| Compound | Symmetry | Case | Method | Remark | Result |
|---|---|---|---|---|---|
| PdAl | P2₁3, cubic | Al-rich by 0.2 at.% | r²SCAN + transition-state theory with r²SCAN vibrations | this method missed its lab check on diffusion in compounds | E_a of the formula-unit net-transport diffusivity (not tracer) at 300 °C 3.08 eV; base-10 logarithm of the diffusion coefficient for net transport of the compound as whole formula units, non-tracer, in cm²/s, at 100 °C -42.4; base-10 logarithm of the diffusion coefficient for net transport of the compound as whole formula units, non-tracer, in cm²/s, at 300 °C -27.9; base-10 logarithm of the diffusion coefficient for net transport of the compound as whole formula units, non-tracer, in cm²/s, at 400 °C -23.9; D_0(formula unit), net transport, not tracer 0.1 cm²/s; activation volume for net-transport (non-tracer) diffusion of whole formula units 0.49 atomic volumes |
| NiSi | Pnma | stoichiometric crystal | r²SCAN + transition-state theory with r²SCAN vibrations | this method missed its lab check on diffusion in compounds; a lower path may exist | E_a of the formula-unit net-transport diffusivity (not tracer) at 300 °C, ∥ c 3.39 eV; log10 D_c of whole formula units (D_c in cm²/s, net transport along c, not tracer) at 100 °C -44.7; log10 D_c of whole formula units (D_c in cm²/s, net transport along c, not tracer) at 300 °C -28.7; log10 D_c of whole formula units (D_c in cm²/s, net transport along c, not tracer) at 400 °C -24.3; pre-exponential factor of the net-transport (non-tracer) diffusion coefficient of whole formula units along the c axis 10 cm²/s; ΔV* of the net-transport diffusivity of whole formula units (not tracer), along c 0.62 atomic volumes |
| Al₃Zr | I4/mmm, tetragonal | D0_23-ordered, no deviation from stoichiometry | r²SCAN + transition-state theory with r²SCAN vibrations | this method missed its lab check on diffusion in compounds; may not be converged with the cell's size; a lower path may exist | E_a of the formula-unit net-transport diffusivity (not tracer) at 300 °C, ∥ c 5.51 eV; log10 D_c of whole formula units (D_c in cm²/s, net transport along c, not tracer) at 100 °C -73.3; log10 D_c of whole formula units (D_c in cm²/s, net transport along c, not tracer) at 300 °C -47.3; log10 D_c of whole formula units (D_c in cm²/s, net transport along c, not tracer) at 400 °C -40.1; pre-exponential factor of the net-transport (non-tracer) diffusion coefficient of whole formula units along the c axis 10 cm²/s; ΔV* of the net-transport diffusivity of whole formula units (not tracer), along c 1.75 atomic volumes |
| VSi₂ | P6₂22, hexagonal | exactly stoichiometric | RPBE + transition-state theory with r²SCAN vibrations | the same calculation in r2SCAN missed its lab check on diffusion in compounds; leaves out a mechanism that could be faster; a lower path may exist | E_a of the formula-unit net-transport diffusivity (not tracer) at 300 °C, ∥ c 6.44 eV; log10 D_c of whole formula units (D_c in cm²/s, net transport along c, not tracer) at 100 °C -84.7; log10 D_c of whole formula units (D_c in cm²/s, net transport along c, not tracer) at 300 °C -54.4; log10 D_c of whole formula units (D_c in cm²/s, net transport along c, not tracer) at 400 °C -46.0 |
| HfSi | Pnma, orthorhombic | Hf-rich by 0.2 at.% | PBEsol + transition-state theory with r²SCAN vibrations | the same calculation in r2SCAN missed its lab check on diffusion in compounds; a lower path may exist | activation energy for net-transport (non-tracer) diffusion of whole formula units along the b axis at 300 °C 1.89 eV; log10 D_b of whole formula units (D_b in cm²/s, net transport along b, not tracer) at 100 °C -30.6; log10 D_b of whole formula units (D_b in cm²/s, net transport along b, not tracer) at 300 °C -21.7; log10 D_b of whole formula units (D_b in cm²/s, net transport along b, not tracer) at 400 °C -19.2 |
| Al₅Mo | R-3c, rhombohedral | Mo-rich by 0.2 at.% | PBEsol + transition-state theory with r²SCAN vibrations | the same calculation in r2SCAN missed its lab check on diffusion in compounds; a lower path may exist | E_a of the formula-unit net-transport diffusivity (not tracer) at 300 °C, ∥ c 2.65 eV; log10 D_c of whole formula units (D_c in cm²/s, net transport along c, not tracer) at 100 °C -38.5; log10 D_c of whole formula units (D_c in cm²/s, net transport along c, not tracer) at 300 °C -26.0; log10 D_c of whole formula units (D_c in cm²/s, net transport along c, not tracer) at 400 °C -22.6 |
| CuAl2 | I4/mcm | stoichiometric crystal | r²SCAN + transition-state theory with r²SCAN vibrations | this method missed its lab check on diffusion in compounds; a lower path may exist | in-plane (basal) diffusion activation energy Q at 300 °C for net transport of entire formula units (not tracer diffusion) 2.23 eV; common logarithm of the basal-plane net-transport diffusivity (not the tracer value) of whole formula units in cm²/s at 100 °C -29.7; common logarithm of the basal-plane net-transport diffusivity (not the tracer value) of whole formula units in cm²/s at 300 °C -19.2; common logarithm of the basal-plane net-transport diffusivity (not the tracer value) of whole formula units in cm²/s at 400 °C -16.3; pre-exponential factor of the net-transport (non-tracer) diffusion coefficient of whole formula units in the basal plane 2 cm²/s; diffusional activation volume, net transport of stoichiometric formula units rather than tracer, in-plane (basal) 0.72 atomic volumes |
| ScAl | Pm-3m | 0.2 at.% excess Sc | r²SCAN + transition-state theory with r²SCAN vibrations | this method missed its lab check on diffusion in compounds; a lower path may exist | E_a of the formula-unit net-transport diffusivity (not tracer) at 300 °C 2.65 eV; base-10 logarithm of the diffusion coefficient for net transport of the compound as whole formula units, non-tracer, in cm²/s, at 100 °C -35.9; base-10 logarithm of the diffusion coefficient for net transport of the compound as whole formula units, non-tracer, in cm²/s, at 300 °C -23.4; base-10 logarithm of the diffusion coefficient for net transport of the compound as whole formula units, non-tracer, in cm²/s, at 400 °C -20.0; D_0(formula unit), net transport, not tracer 0.7 cm²/s; activation volume for net-transport (non-tracer) diffusion of whole formula units 1.16 atomic volumes |
| Mo₃Al | Pm-3n, cubic | Mo-rich by 0.2 at.% | PBEsol + transition-state theory with r²SCAN vibrations | the same calculation in r2SCAN missed its lab check on diffusion in compounds; a lower path may exist | E_a of the formula-unit net-transport diffusivity (not tracer) at 300 °C 5.94 eV; base-10 logarithm of the diffusion coefficient for net transport of the compound as whole formula units, non-tracer, in cm²/s, at 100 °C -81.0; base-10 logarithm of the diffusion coefficient for net transport of the compound as whole formula units, non-tracer, in cm²/s, at 300 °C -53.2; base-10 logarithm of the diffusion coefficient for net transport of the compound as whole formula units, non-tracer, in cm²/s, at 400 °C -45.4 |
| Ru₂Si | Pnma, orthorhombic | exactly stoichiometric | RPBE + transition-state theory with r²SCAN vibrations | the same calculation in r2SCAN missed its lab check on diffusion in compounds; a lower path may exist | E_a of the formula-unit net-transport diffusivity (not tracer) at 300 °C, ∥ c 3.54 eV; log10 D_c of whole formula units (D_c in cm²/s, net transport along c, not tracer) at 100 °C -47.4; log10 D_c of whole formula units (D_c in cm²/s, net transport along c, not tracer) at 300 °C -30.7; log10 D_c of whole formula units (D_c in cm²/s, net transport along c, not tracer) at 400 °C -26.1 |
| OsSi | Pm-3m, cubic | Os-rich by 0.2 at.% | PBEsol + transition-state theory with r²SCAN vibrations | the same calculation in r2SCAN missed its lab check on diffusion in compounds; a lower path may exist | E_a of the formula-unit net-transport diffusivity (not tracer) at 300 °C 2.96 eV; base-10 logarithm of the diffusion coefficient for net transport of the compound as whole formula units, non-tracer, in cm²/s, at 100 °C -45.5; base-10 logarithm of the diffusion coefficient for net transport of the compound as whole formula units, non-tracer, in cm²/s, at 300 °C -31.5; base-10 logarithm of the diffusion coefficient for net transport of the compound as whole formula units, non-tracer, in cm²/s, at 400 °C -27.6 |
| Ni₅Al₃ | Cmmm, orthorhombic | stoichiometric compound, cell setting with a < b | RPBE + transition-state theory with r²SCAN vibrations | the same calculation in r2SCAN missed its lab check on diffusion in compounds; a lower path may exist | E_a of the formula-unit net-transport diffusivity (not tracer) at 300 °C, ∥ c 2.63 eV; log10 D_c of whole formula units (D_c in cm²/s, net transport along c, not tracer) at 100 °C -36.5; log10 D_c of whole formula units (D_c in cm²/s, net transport along c, not tracer) at 300 °C -24.1; log10 D_c of whole formula units (D_c in cm²/s, net transport along c, not tracer) at 400 °C -20.7 |
| Ti₅Si₃ | P6₃/mcm, hexagonal | exactly stoichiometric | PBEsol + transition-state theory with r²SCAN vibrations | the same calculation in r2SCAN missed its lab check on diffusion in compounds; a lower path may exist | E_a of the formula-unit net-transport diffusivity (not tracer) at 300 °C, ∥ c 3.95 eV; log10 D_c of whole formula units (D_c in cm²/s, net transport along c, not tracer) at 100 °C -52.4; log10 D_c of whole formula units (D_c in cm²/s, net transport along c, not tracer) at 300 °C -33.7; log10 D_c of whole formula units (D_c in cm²/s, net transport along c, not tracer) at 400 °C -28.6 |
| Al4Ca | I4/mmm | stoichiometric crystal | RPBE + transition-state theory with r²SCAN vibrations | the same calculation in r2SCAN missed its lab check on diffusion in compounds; a lower path may exist | in-plane (basal) diffusion activation energy Q at 300 °C for net transport of entire formula units (not tracer diffusion) 2.64 eV; common logarithm of the basal-plane net-transport diffusivity (not the tracer value) of whole formula units in cm²/s at 100 °C -37.7; common logarithm of the basal-plane net-transport diffusivity (not the tracer value) of whole formula units in cm²/s at 300 °C -25.2; common logarithm of the basal-plane net-transport diffusivity (not the tracer value) of whole formula units in cm²/s at 400 °C -21.8 |
| ScSi | Cmcm, orthorhombic | exactly stoichiometric | r²SCAN + transition-state theory with r²SCAN vibrations | this method missed its lab check on diffusion in compounds; a lower path may exist | activation energy for net-transport (non-tracer) diffusion of whole formula units along the a axis at 300 °C 4.82 eV; log10 D_a of whole formula units (D_a in cm²/s, net transport along a, not tracer) at 100 °C -64.1; log10 D_a of whole formula units (D_a in cm²/s, net transport along a, not tracer) at 300 °C -41.4; log10 D_a of whole formula units (D_a in cm²/s, net transport along a, not tracer) at 400 °C -35.1; a-axis Arrhenius prefactor of the formula-unit diffusivity for net mass transport, non-tracer 10 cm²/s; activation volume of the non-tracer, net-transport diffusivity of entire formula units in the [100] direction 0.33 atomic volumes |
| CuAl | C2/m, monoclinic | 0.2 at% Cu above stoichiometry, axes chosen so that β = 125° | r²SCAN + transition-state theory with r²SCAN vibrations | this method missed its lab check on diffusion in compounds; leaves out a mechanism that could be faster; a lower path may exist | activation energy for net-transport (non-tracer) diffusion of whole formula units along the b axis at 300 °C 1.69 eV; log10 D_b of whole formula units (D_b in cm²/s, net transport along b, not tracer) at 100 °C -24.9; log10 D_b of whole formula units (D_b in cm²/s, net transport along b, not tracer) at 300 °C -16.9; log10 D_b of whole formula units (D_b in cm²/s, net transport along b, not tracer) at 400 °C -14.7; D_0,b(formula unit), net transport, not tracer 0.007 cm²/s; activation volume of the effective mass-transport diffusion coefficient of complete formula units, non-tracer, ∥ b 0.07 atomic volumes |